DFT (r2SCAN) gives an O atom (neighbours Ga at 1.81 Å (which has 4 O), Ga at 1.85 Å (4 O), Zn at 2.08 Å (4 O)) in InGaZnO4 with an amorphous structure (non-defective cell, melt-quench realization 5) (remark: not checked against measurements; a learned potential made the glass) an initial-state O 1s binding-energy shift (relative to its element's mean in the defect-free film) of 0.60 eV.
DFT (r2SCAN) gives an O atom (bonded to 1 In and 3 Zn; 1.85 Å from the defect) at interstitial H (charge -1; as a hydroxyl; nearest metals Zn at 2.2 Å, Zn at 2.4 Å, Zn at 2.4 Å, In at 2.6 Å and Zn at 2.7 Å) in amorphous In-Zn oxide (In:Zn = 1:3) (remark: not checked against measurements; a learned potential made the glass; it may ionize in a larger cell; metals trap two of the electrons, and in HSE06 such forms are almost never as stable as charge +1; includes a lasting rearrangement of the glass; without the cell's charged background, about 0.2 eV higher per unit of positive charge; with the core hole its sign may differ) an initial-state O 1s binding-energy shift (relative to its element's mean in the defect-free film) of -0.01 eV and an initial-state O 1s binding-energy shift (relative to the same atom without the defect) of 0.34 eV.
DFT (r2SCAN) gives an O atom (bonded to 4 Zn; 3.80 Å from the defect) at interstitial H (charge +1; as a hydroxyl; nearest metals Ga at 2.5 Å, Zn at 2.6 Å, Zn at 2.6 Å, Zn at 2.7 Å and Zn at 2.7 Å) in amorphous In-Ga-Zn oxide (In:Ga:Zn = 1:3:2) (remark: not checked against measurements; a learned potential made the glass; without the cell's charged background, about 0.2 eV higher per unit of positive charge; with the core hole its sign may differ) an initial-state O 1s binding-energy shift (relative to its element's mean in the defect-free film) of 0.38 eV and an initial-state O 1s binding-energy shift (relative to the same atom without the defect) of 0.11 eV.
DFT (r2SCAN) predicts that an O atom (bonded to 2 In, 1 Ga and 1 Zn; 2.90 Å from the defect) at an O vacancy holding one H (charge +1; as H on metal; the missing O was bonded to 3 In and 1 Ga; nearest metals Ga at 1.8 Å, In at 2.4 Å, In at 2.5 Å, In at 2.5 Å and Ga at 3.6 Å) in non-crystalline In–Ga–Zn oxide with [In]:[Ga]:[Zn] = 2:1:2 (remark: not checked against measurements; a learned potential made the glass; without the cell's charged background, about 0.2 eV higher per unit of positive charge; with the core hole its sign may differ) has an initial-state O 1s binding-energy shift (relative to its element's mean in the defect-free film) of -0.08 eV and an initial-state O 1s binding-energy shift (relative to the same atom without the defect) of -0.03 eV.
DFT (r2SCAN) gives an O atom (bonded to 2 In and 2 Ga; 3.30 Å from the defect) at an O vacancy holding one H (charge +1; as H on metal; the missing O was bonded to 2 In and 1 Ga; nearest metals Ga at 1.9 Å, In at 2.2 Å, In at 2.4 Å, Ga at 3.0 Å and Ga at 3.4 Å) in a-InGaO (In:Ga = 1:2) (remark: not checked against measurements; a learned potential made the glass; without the cell's charged background, about 0.2 eV higher per unit of positive charge; with the core hole its sign may differ) an initial-state O 1s binding-energy shift (relative to its element's mean in the defect-free film) of 0.38 eV and an initial-state O 1s binding-energy shift (relative to the same atom without the defect) of 0.14 eV.
DFT (r2SCAN) predicts that an O atom (bonded to 1 In, 1 Ga and 1 Zn; 3.20 Å from the defect) at interstitial H (charge +1; as a hydroxyl; nearest metals Zn at 2.3 Å, Zn at 2.4 Å, Ga at 2.5 Å, In at 2.9 Å and In at 2.9 Å) in non-crystalline In–Ga–Zn oxide with [In]:[Ga]:[Zn] = 2:1:3 (remark: not checked against measurements; a learned potential made the glass; without the cell's charged background, about 0.2 eV higher per unit of positive charge; with the core hole its sign may differ) has an initial-state O 1s binding-energy shift (relative to its element's mean in the defect-free film) of -0.55 eV and an initial-state O 1s binding-energy shift (relative to the same atom without the defect) of 0.13 eV.
DFT (r2SCAN) gives an O atom (bonded to 2 Ga and 1 Zn; 3.96 Å from the defect) at an O vacancy (charge +2; the missing O was bonded to 4 In; nearest metals In at 2.1 Å, In at 2.2 Å, In at 2.6 Å, In at 2.9 Å and In at 3.5 Å) in non-crystalline In–Ga–Zn oxide with [In]:[Ga]:[Zn] = 2:1:1 (remark: not checked against measurements; a learned potential made the glass; without the cell's charged background, about 0.2 eV higher per unit of positive charge; with the core hole its sign may differ) an initial-state O 1s binding-energy shift (relative to its element's mean in the defect-free film) of -0.49 eV and an initial-state O 1s binding-energy shift (relative to the same atom without the defect) of 0.13 eV.
DFT (r2SCAN) predicts that an O atom (bonded to 3 In and 1 Ga; 3.54 Å from the defect) at an O vacancy holding two H (charge +2; as one H on metal and a hydroxyl; the missing O was bonded to 4 In; nearest metals In at 2.1 Å, In at 2.2 Å, In at 2.3 Å, In at 2.3 Å and In at 3.4 Å) in non-crystalline In–Ga–Zn oxide with [In]:[Ga]:[Zn] = 10:1:1 (remark: not checked against measurements; a learned potential made the glass; without the cell's charged background, about 0.2 eV higher per unit of positive charge; with the core hole its sign may differ) has an initial-state O 1s binding-energy shift (relative to its element's mean in the defect-free film) of 0.54 eV and an initial-state O 1s binding-energy shift (relative to the same atom without the defect) of 0.07 eV.